Calculated properties

DFT-HSE06 predicts that LaMo2Si2C (P4/mmm, tetragonal) has a calculated band gap of 0.0 eV.
DFT-HSE06 gives MgTiGa2 (P4/mmm) (+1.6% uniaxial strain along [001]) a calculated band gap of 0.0 eV.